DFT results

crystal	symmetry	case	theory	remark	result
Fe1 Pd7	Fm-3m	-	LDA	-	magnetic moment per atom 0.66 μB/atom
Ba1 O10 Si2 Sr5	Fmm2	-3.6% (001) biaxial strain	r²SCAN	without LO-TO splitting	highest optical phonon frequency at Γ 960 1/cm
Ti3RuRh2	P4/mmm	-	HSE06	-	cell volume per atom 14.5 Å³/atom
N7 Sc4 Y3	Immm	-	HSE06	-	calculated minimum vertical band gap 1.255 eV
Cl4 Cs1 Ge1 Rb1	I4mm	-	PBEsol	without LO-TO splitting	highest optical phonon frequency at Γ 202 1/cm
Mo2 Rh3 Ru1 Si2	I4mm	[110] axis strained uniaxially by -2.4%	LDA (VWN)	-	DOS near EF (about ±0.2 eV) 0.445 states/eV per atom
Ca2 Ga3 Zn1	Cm	-	LDA	-	enthalpy of formation -0.55 eV per atom
InAlP2	I-42d	+3% biaxial strain in the (001) plane	GFN1-xTB (tight binding)	without LO-TO splitting	highest optical phonon frequency at Γ 382 1/cm
Ag1 In1 Mn2 Te4	I-42m	-0.75% (001) biaxial strain	DD-RSH-CAM	-	magnetic moment per atom 0.00 μB/atom
Al5 B1 N6	P31m	-	DD-RSH-CAM	-	calculated band-gap energy 6.74 eV
FeRh3Ga2	P4/mmm	-	PBEsol+DMFT	-	largest lasting magnetic moment of any d shell in the paramagnetic regime 2.971 μ_B; highest instantaneous on-site magnetic moment of the d electrons 3.097 μ_B
Ba4 Ge3 O10	I4/mmm	[110] axis strained uniaxially by -1.5%	PBEsol	-	frequency of the lowest Γ-point optical mode (negative values denote imaginary frequencies) 64.27 1/cm